Calculated properties

Calculations on NdMnAsO [P4/nmm] with r2SCAN meta-GGA yield a V/N of 18.5 A^3/atom.
With r2SCAN meta-GGA, we obtain for Pb2FeRuO6 [C2/m] a V/N of 12.3 A^3/atom.
Calculations on AgTiIO6 [P312] with r2SCAN+rVV10 yield a G-modulus of 28 GPa and a Young's modulus of 76 GPa.
Calculations on Na2HgSn [P63/mmc] with r2SCAN+rVV10 yield a V/N of 26.5 A^3/atom.
Calculations on HfTi2O5 [P2_1/c] with HSE06 hybrid DFT yield a V/N of 10.8 A^3/atom.
With r2SCAN+U, we obtain for ZnSc2CrO6 [C2/c] a calculated energy band gap of 0.67 eV.
Calculations on ScFeGe [P-62m] (ISPIN = 1) with r2SCAN meta-GGA yield a calculated density of 6.39 g/cm³, a cohesive energy of the solid of 4.58 eV atom⁻¹ and an electronic density of states at the Fermi level N(EF) of 0.37 per eV per atom.
Calculations on TiWN2 [Imm2] with r2SCAN meta-GGA yield a V/N of 9.8 A^3/atom.
Calculations on LiSrCuGeSe4 [I-4] with r2SCAN+rVV10 yield a bulk modulus of 45 GPa.
Calculations on CaNb6Ga [Cmcm] with r2SCAN meta-GGA yield a calculated density of 6.95 g/cm³, a formation energy with respect to competing phases of 42 meV/atom, a cohesive energy of the solid of 5.55 eV atom⁻¹ and an electronic density of states at the Fermi level N(EF) of 1.13 per eV per atom.
Calculations on Co3Pd9Te8 [C2] with r2SCAN meta-GGA yield a total magnetic moment per atom of 0.00 μ_B/atom.
Calculations on the (011) surface of Na2SrSn [Pmmn] with r2SCAN meta-GGA yield a surface formation energy of 0.35 J/m2.
Calculations on CdGaAlSnP4 [I-4] (light: lamp, lifetime: 1, gap: HSE06, bands: semilocal) with a photovoltaic cell's simulation (drift-diffusion, with HSE06's gap and AMSET on r2SCAN's bands) yield a PCE under the lamp of 26.3 %, a PV cell open circuit voltage under lamp irradiation of 0.83 V, a Jsc/Pin under the lamp of 407 mA/W and a J–V curve fill factor under lamp irradiation of 78 %.
Calculations on Lu2NiO5 [C2/m] with r2SCAN+U yield a calculated energy band gap of 1.07 eV.
Calculations on CaMgSc2Ti5V6N15 [C2] with r2SCAN meta-GGA yield a formation energy per atom of -1.59 eV atom⁻¹.
With r2SCAN meta-GGA, we obtain for La7B [P-31m] (remark: the magnetic order is undecided) a total magnetic moment per atom of 0.00 μ_B/atom.
Calculations on Hf2SiO6 [C2/c] with r2SCAN meta-GGA yield a total magnetic moment per atom of 0.00 μ_B/atom.
Calculations on MgAl2Se4 spinel with HSE06 hybrid DFT yield a calculated energy band gap of 2.56 eV.
With r2SCAN+U, we obtain for BaMgVF6 [Cccm] a calculated minimum vertical gap between the valence and conduction bands of 3.19 eV.
Calculations on Ag2InAs [Pmm2] with r2SCAN+rVV10 yield a V/N of 22.6 A^3/atom.
With r2SCAN+rVV10, we obtain for Ag4P3 [P-1] (no spin) a formation energy per atom of 0.01 eV atom⁻¹.
Calculations on MnInO2(BO3) [P3c1] with r2SCAN+U yield a calculated energy band gap of 1.55 eV.
With r2SCAN+rVV10, we obtain for GeTa2Te6 [P-1] a V/N of 29.1 A^3/atom.
With r2SCAN meta-GGA, we obtain for Ni2Pd5Te [C2/m] a V/N of 15.1 A^3/atom.
With r2SCAN+rVV10, we obtain for SiTeS4 [C222_1] a V/N of 27.4 A^3/atom.
With r2SCAN with spin-orbit coupling in second variation, we obtain for CsCr2OsO6 [P6_3/mcm] a r2SCAN m_orb at the site with the largest local moment of -0.025 μB.
Calculations on ordered Mg0.75Zn0.25O [Cm] with r2SCAN meta-GGA yield a bulk modulus of 130 GPa.
Calculations on the (100) surface plane of BaCdSnTe4 [Ama2] with r2SCAN+rVV10 yield a surface formation energy of 0.46 J/m2.
Calculations on Na3Os2Sb5 [P2_1/c] with r2SCAN meta-GGA yield a V/N of 26.1 A^3/atom.
With r2SCAN meta-GGA, we obtain for the (211) surface plane of ScTaCo6 [Fm-3m] a surface formation energy of 2.17 J/m2.
Calculations on TiO2 [Pn-3m] with HSE06 hybrid DFT yield a calculated minimum vertical gap between the valence and conduction bands of 4.47 eV. As measured, TiO2 (anatase, I41/amd) has a smallest direct gap of 3.5 eV.
With r2SCAN meta-GGA, we obtain for Nb2VO3 [P4/mmm] a V/N of 11.8 A^3/atom.